## dissociation of adsorbed AlCl₂ into adsorbed AlCl and Cl on Rh(111)
harmonic transition-state theory on optB88-vdW//rev-vdW-DF2 results
remark: the same calculation in rev-vdW-DF2 missed its lab check on barriers
log10 of the forward rate constant in s⁻¹ at 200 °C: 10.3
log10 of the forward rate constant in s⁻¹ at 300 °C: 10.7
log10 of the forward rate constant in s⁻¹ at 400 °C: 11.0
log10 of the site-normalized backward rate constant in s⁻¹ at unit coverages, 300 °C: 9.7

## CH₂CNCH₂* dissociation to CH₂NCCH* + H* on the NiSi(111) surface exposing both Ni and Si
harmonic transition-state theory on RPBE//rev-vdW-DF2 results
remark: the surface itself rearranges
log10 of the forward rate constant in s⁻¹ at 200 °C: 3.7
log10 of the forward rate constant in s⁻¹ at 300 °C: 5.4
log10 of the forward rate constant in s⁻¹ at 400 °C: 6.6

## step in which adsorbed Ti(NH₂)Cl₂ and adsorbed H react to give adsorbed Ti(NH₂)Cl and adsorbed HCl on N/Ti-terminated TiN(100)
harmonic transition-state theory on rev-vdW-DF2 results
remark: this method missed its lab check on barriers; only an estimate, as no saddle converged; a reactant or product has no intact minimum
log10(kf/s⁻¹) at 200 °C, per site at unit coverages: -8.6
log10(kf/s⁻¹) at 300 °C, per site at unit coverages: -4.7
log10(kf/s⁻¹) at 400 °C, per site at unit coverages: -1.9

## the reaction cyclo[CH(O)CH2CHCHCHCH]* + O* → cyclo[CCHCH2CH(O)CHCH]* + OH* on Ru(10-15)
harmonic transition-state theory on r²SCAN+rVV10//rev-vdW-DF2 results
remark: the same calculation in rev-vdW-DF2 missed its lab check on barriers
log10(kf/s⁻¹) at 200 °C, per site at unit coverages: -0.7
log10(kf/s⁻¹) at 300 °C, per site at unit coverages: 1.6
log10(kf/s⁻¹) at 400 °C, per site at unit coverages: 3.3
log10 of the site-normalized backward rate constant in s⁻¹ at unit coverages, 300 °C: 4.7